Calculated properties

tetragonal Cd3Lu4Ga in #123 by DFT (PBEsol) -> reflectance at 589 nm 57.56 %, refractive index at 589 nm 2.566, extinction coefficient at 589 nm 3.386, refractive index at 193 nm 1.547, extinction coefficient at 193 nm 2.001
Zr5VC6 in C2/m by DFT (PBEsol) -> reflectance at 589 nm 46.98 %, refractive index at 193 nm 1.907
cubic CdO in #225 by rev-vdW-DF2 -> reflectance at 589 nm 22.30 %, refractive index at 589 nm 2.649, extinction coefficient at 589 nm 0.567, refractive index at 193 nm 1.689, extinction coefficient at 193 nm 1.413 [observed: refractive index 2.49 (at 670.8 nm, 298 K)]
orthorhombic Cr2Zn2CoNi in #38 by DFT (PBEsol) -> reflectance at 589 nm 65.10 %, refractive index at 589 nm 3.720, extinction coefficient at 589 nm 4.512, refractive index at 193 nm 1.442, extinction coefficient at 193 nm 2.106
orthorhombic AgCu2GaS4 in #31, -1% uniaxial strain along [001] by DFT (PBEsol) -> reflectance at 589 nm 4.897 %, refractive index at 589 nm 1.457, extinction coefficient at 589 nm 0.302, refractive index at 193 nm 2.266, extinction coefficient at 193 nm 1.549
tetragonal Sr2Pt4Si3 in #119, -2% biaxial strain in the (100) plane by DFT (PBEsol) -> reflectance at 589 nm 49.16 %, refractive index at 589 nm 2.666, extinction coefficient at 589 nm 2.745, refractive index at 193 nm 1.536, extinction coefficient at 193 nm 1.554
AlB5N5As in P-6m2 by rev-vdW-DF2 -> reflectance at 589 nm 18.49 %, refractive index at 589 nm 2.446, extinction coefficient at 589 nm 0.358, refractive index at 193 nm 1.866, extinction coefficient at 193 nm 0.647
trigonal HfMo2CrN4 in #156 by SCAN (remark: doubtful) -> reflectance at 589 nm 65.23 %, refractive index at 589 nm 2.628, extinction coefficient at 589 nm 4.132, refractive index at 193 nm 2.314, extinction coefficient at 193 nm 1.711